Calculated properties

At the transition-state theory on rev-vdW-DF2 with r2SCAN+rVV10's prefactor level, a single Fe adatom on TiN(111) with 1 ML of O occupying the sites of the next N layer (remark: the same calculation in r2SCAN+rVV10 missed its lab check on barriers; an idealized termination) shows a hop frequency per pathway in the easiest direction at 25 °C of 7.9 s⁻¹, a hop frequency per pathway in the easiest direction at 100 °C of 1900 s⁻¹, a hop frequency per pathway in the easiest direction at 250 °C of 940000 s⁻¹ and a hop frequency per pathway in the easiest direction at 400 °C of 3e+07 s⁻¹.

According to transition-state theory on PBEsol with r2SCAN+rVV10's prefactor, an isolated Au adatom on strained Ag(111) (in-plane εxx = εyy = −3%) (remark: not checked against measurements; only a scale, as the barrier is under 3 kT) has a hop frequency per pathway in the easiest direction at 25 °C of 9.6e+10 s⁻¹, a hop frequency per pathway in the easiest direction at 100 °C of 1.6e+11 s⁻¹, a hop frequency per pathway in the easiest direction at 250 °C of 2.7e+11 s⁻¹ and a hop frequency per pathway in the easiest direction at 400 °C of 3.7e+11 s⁻¹.

According to transition-state theory on RPBE with r2SCAN+rVV10's prefactor, Ga/Ir(100) (single adatom) (remark: the same calculation in r2SCAN+rVV10 missed its lab check on barriers) has a hop frequency per pathway in the easiest direction at 25 °C of 14 s⁻¹, a hop frequency per pathway in the easiest direction at 100 °C of 3100 s⁻¹, a hop frequency per pathway in the easiest direction at 250 °C of 1.5e+06 s⁻¹ and a hop frequency per pathway in the easiest direction at 400 °C of 4.5e+07 s⁻¹.

At the transition-state theory on HSE06//r2SCAN+rVV10 with r2SCAN+rVV10's prefactor level, In_1 on monolayer MoTe2 (remark: the same calculation in r2SCAN+rVV10 missed its lab check on barriers) shows a hop frequency per pathway in the easiest direction at 25 °C of 5.9e+09 s⁻¹, a hop frequency per pathway in the easiest direction at 100 °C of 1.8e+10 s⁻¹ and a hop frequency per pathway in the easiest direction at 250 °C of 6.5e+10 s⁻¹.

At the transition-state theory on PBEsol with r2SCAN+rVV10's prefactor level, an isolated Ag adatom on strained Pt(111) (in-plane εxx = εyy = −1.5%) (remark: not checked against measurements) shows a hop frequency per pathway in the easiest direction at 25 °C of 1.5e+10 s⁻¹ and a hop frequency per pathway in the easiest direction at 100 °C of 3.8e+10 s⁻¹.